{"compound": "NbMoMgC", "space_group": "P-3m1", "method": "PET-OMAD-S (machine-learned potential)", "volume [Å3/atom]": 14.8}
{"compound": "Hg1 Na2 S1 Se3 Sn1", "space_group": "Cm, #8", "method": "r²SCAN", "bulk modulus K [GPa]": 25}